DFT results

Mo(110) (clean surface), surface Mo atom (bonded to H and 10 Mo, and to 2 C of the adsorbate; 0.1 Å above the adsorbate-free surface's top heavy atom) beside the adsorbed product of the step ZnEt2 → ZnEt* + Et*, adsorption density 0.89 nm⁻² by PBEsol ΔSCF on r2SCAN+rVV10 geometries (remark: its lab check passed, but had no case like this; the product may have lower forms) => Fermi-referenced Mo 3d5/2 XPS binding energy calibrated to a single measured peak 227.85 eV, Mo 3d5/2 BE shift from the substrate signal -0.04 eV